DFT results

a Ga₃Ni₅(110) slab [Cmmm] (terminated by half a layer of NiGa, with Ni beneath) was studied in r2SCAN meta-GGA, where its outer atoms move out from slab middle (Ga) equals -0.01 Å and its outer atoms move out from slab middle (Ni) equals -0.27 Å. Within r2SCAN+rVV10, a ZnCdSe₂(112) slab [P4̄m2] (Se-terminated, with CdZn beneath) is found to have an outer atoms move out from slab middle (Se) of 0.18 Å. Within r2SCAN+U+rVV10, a chromium tetrafluoride(100) slab [C2/c] (F-terminated, with F and CrF beneath) is found to have an outer atoms move out from slab middle (F) of -0.01 Å. a CaP₇(001) slab [P2₁/c] (CaP-terminated, with 2 P beneath) was studied in r2SCAN meta-GGA, where its outer atoms move out from slab middle (Ca) equals -0.54 Å and its outer atoms move out from slab middle (P) equals -0.04 Å.